Computed values

Al on the Ti site at the (011) twin boundary in C54 TiSi2, 1.13 nm² of boundary area per solute atom, cell axes in order of increasing length a, b, c | RPBE (remark: not checked against measurements) | energy of the solute at its most stable segregation site minus that on a substitutional site in bulk TiSi2 -0.49 eV